Simulation summary

We ran PBEsol on HSE06 geometries on interstitial Zr in diamond cubic Si [Fd-3m] (charge +2, spin 1, about C3v symmetry, nucleus: Si with 4 Si at 2.35 Å, 6.12 Å from the atom with the most spin, mean of 6 alike) and found that its net spin within the atom's Voronoi cell is 0.010 electrons.